According to DFT (PBEsol), hexagonal Hg$_{2}$SSe (P6$_{3}$mc, No. 186) has a lattice constant a of 4.251 Å, a cell parameter along the c axis of 13.93 Å, a crystallographic density D$_{x}$ of 7.805 g/cm³ and a ⟨d$_{NN}$⟩ of 2.578 Å.
At the MACE-MPA-0 (machine-learned potential) level, monoclinic Pb$_{3}$Ti$_{2}$SnO$_{9}$ (Cm, No. 8) (remark: without LO-TO splitting) shows a highest phonon wavenumber at q = 0 (without LO–TO splitting) of 794 cm⁻¹.